Calculated properties

Q: What does DFT (PBEsol) give for orthorhombic RhPdZnBi (space group Cmcm)?
A: The formation energy from the elements is -0.32 eV atom⁻¹.

In experiments on MnPO4 (purpurite, Pnma), the density is 3.4 g/cm³.
Task: estimate the r²SCAN+U result for orthorhombic MnPO4 (manganese(III) phosphate) (space group Cmcm).
Answer: theoretical density 3.83 g/cm³, E_compound − E_competing phases 15 meV atom⁻¹ and DOS(EF) 0.01 per eV per atom